DFT results

| Crystal | Method | Remark | Thermochemical threshold energy at 0 K [eV] |
|---|---|---|---|
| gas-phase dissociative electron attachment e⁻ + GaEtCl2 → GaCl2 + C2H5⁻ | CCSD(T)//ωB97X-D3(BJ) | not checked against measurements | 3.33 |
| polar dissociation of an isolated Zr(OH)2 molecule to Zr(OH)⁺ and OH⁻ by electron impact | CCSD(T)//ωB97X-D3(BJ) | not checked against measurements; a ground state's spin is unsure | 9.89 |